| formula | space group | system | method | remark | result |
|---|---|---|---|---|---|
| BaZnBe2O4 | P-62c, No. 190 | - | r²SCAN | - | bulk modulus B 130 GPa |
| GdAg3Br6 | C2, No. 5 | - | r²SCAN+rVV10 | - | atomic volume 27.9 Å3/atom |
| ordered ScGa0.5Al0.5 | Fm-3m, No. 225 | - | PBEsol | - | heat of formation -0.54 eV atom⁻¹ |
| ScRuSn | I4/mmm | (001) surface | learned potential, on a structure that it relaxed and DFT didn't | - | MLIP adsorption energy of CO at the MLIP-relaxed geometry, without DFT relaxation -0.59 eV |
| Y4AsTe3 | Cmmm, No. 65 | - | r²SCAN+rVV10 | - | heat of formation -1.67 eV atom⁻¹ |
| CdTi2O5 | Cmcm, No. 63 | - | HSE06 | - | HSE06 Fermi surface complexity factor for electrons 1.4; smallest principal electron effective mass (HSE06) 1.17 m_0; HSE06 conduction-band effective mass in the heavy-mass direction 9.91 m_0; HSE06 minimum direct CB1–CB2 splitting near the CBM 0.12 eV; assured Fermi surface complexity factor for electrons from HSE06 1.4; assured electron DOS mass mde calculated with the HSE06 hybrid functional 2.44 m_0 |
| Tb3NS3 | Pnma, No. 62 | - | HSE06 | - | heat of formation -2.18 eV atom⁻¹ |
| Ta2V3Ru | R-3m, No. 166 | - | r²SCAN+rVV10 | 43% if the elements aren't told apart | fraction of the Wulff shape covered by the predominant {hkl} family 16 % |
| (010) YFeSi2 surface | P21/m, No. 11 | - | r²SCAN | - | vacuum work function 3.97 eV |
| CeMg2Rh | Cmcm | (130) surface | r²SCAN | - | surface energy σ 1.21 J m⁻² |
| (112) scandium zirconate surface | P-1, No. 2 | - | r²SCAN+rVV10 | - | CBM depth below vacuum (semi-local functional) 2.37 eV; ionization energy (IE) calculated with a semilocal XC functional 7.00 eV |
| orthorhombic strontium stannate | Pnma, No. 62 | - | HSE06 (on a learned potential's structures, which DFT didn't relax again where its forces were small, with any size correction from that potential's own relaxations, and in HSE06's lattice) | here with no correction for the supercell's size | lowest barrier to long-range interstitial Cu migration with the HSE06 hybrid functional 0.949 eV |
| Cr3Nb5Se20 | Pm, No. 6 | - | r²SCAN+rVV10 | - | heat of formation -0.79 eV atom⁻¹ |
| Li2MgCdP2 | P-4m2 | - | HSE06+D3 | - | atomic volume 17.2 Å3/atom |
| Si3As4 | I-42m, No. 121 | - | r²SCAN | - | density 4.17 g/cc; energy relative to competing phases 66 meV atom⁻¹; energy of cohesion 3.69 eV atom⁻¹ |
| Rb2PtTe2 | Immm, No. 71 | - | HSE06 | - | calculated direct band gap 2.30 eV; calculated Eg^SOC 1.57 eV |